{"compound": "tetragonal K2NaAsBr2Cl4", "space_group": "I4/mmm", "method": "r2SCAN", "calculated energy band gap [eV]": 3.1}
{"compound": "orthorhombic NaPtPS2O2", "space_group": "Ima2", "method": "r2SCAN", "average high-frequency dielectric constant": 3.439, "direction-averaged n(0)": 1.855}